Computed values

When Hg2Mg2S3Se [Pmm2, #25] is calculated with GGA-PBEsol (remark: doubtful), the mean electronic relative permittivity is 6.859 and the long-wavelength refractive index (mean over directions) is 2.619.